| crystal | system | functional | remark | log10 of the uptake rate on Ru(0001) over that on SiOCH (150 °C) |
|---|---|---|---|---|
| bare Ru(0001) against SiOCH (modelled by methylated amorphous SiO2 with 2.8 Si-CH3 and 1.4 OH per nm²) | initial uptake of tricarbonyl(trimethylenemethane)ruthenium after the inhibitor pentanenitrile (100 Pa; a layer with a one-molecule gap in each cell wherever it stays), precursor gas at 10 Pa | transition-state theory on rev-vdW-DF2//r2SCAN+rVV10 (no better than guessing on published processes) | this method missed its lab check on sticking probabilities; first steps on ideal surfaces, not a film's selectivity; one patch of a glass that a learned potential made; the slab may have a lower form; this approach missed its lab check on selectivity; uptake on Ru(0001) may be too high; uptake on SiOCH may be too low | 11.3 |